Calculated properties

near-surface diffusion of atomic H into the Mo(111) slab, most weakly bound H of a 9.7 atoms/nm² adlayer (5 per cell), others left on the surface, from its most stable site ≤2.15 Å deep to the most stable one 2.15–4.3 Å deep, no tunneling
functional: BEEF-vdW + harmonic transition-state theory on rescaled rev-vdW-DF2 geometries and vibrations
remark: not checked against measurements
rate constant at 200 °C expressed as log₁₀(k/s⁻¹): 11.5
rate constant at 300 °C expressed as log₁₀(k/s⁻¹): 11.9
rate constant at 400 °C expressed as log₁₀(k/s⁻¹): 12.1